non-crystalline In-Ga oxide of metal composition In:Ga = 2:1, In atom (bonded to 6 O; 3.97 Å from the defect) at interstitial H (charge -1; as H on metal; nearest metals In at 1.8 Å, In at 1.9 Å, In at 2.9 Å, In at 3.0 Å and Ga at 3.7 Å) / r2SCAN (remark: not checked against measurements; a learned potential made the glass; usually not the lowest form at this charge; without the cell's charged background, about 0.2 eV higher per unit of positive charge; with the core hole its sign may differ) / In 1s binding energy shift in the initial-state approximation, relative to the In mean in the pristine film -0.09 eV / initial-state chemical shift of the In 1s XPS binding energy from the same atom's defect-free value -0.45 eV
ordered Mg$_{0.5}$Zn$_{0.5}$Se (P-4m2), P-for-Se substitution, ordered phase of the alloy / DD-RSH-CAM (remark: this method missed its lab check on levels) / emission FWHM at room temperature for electron capture in charge state 0 0.43 eV
CdTe (F-43m) with Br replacing 3.12% of the Te atoms (4.5×10²⁰ cm⁻³), regular array of uncharged dopant atoms, r2SCAN+rVV10-optimized cell of the undoped host, spin-orbit effects omitted / LAK on r²SCAN geometries (remark: the same calculation in HSE06 missed its lab check; the sampled k-points may miss some valleys) / m*$_{opt}$ (electrons) 0.371 m₀ / unscreened plasma frequency 1.30 eV
Si dangling-bond site (neighbours: two O, one Ge) near the SiO$_{2}$-on-Ge(001) interface, 1.1 Å into the amorphous SiO2 from interface 2, total charge 0, reaction: Si• + H2 → Si-H + H / LC-ωPBE (remark: one path at one site in one model; the dangling bond's spin starts on another atom; the bonds that change differ from those named; the released atom ends up bonded, not free; the same calculation in HSE06 missed its lab check) / E$_{a}$,fwd 1.30 eV / reverse energy barrier 1.47 eV / reaction energy ΔE$_{r}$ (E$_{FS}$ − E$_{IS}$) -0.17 eV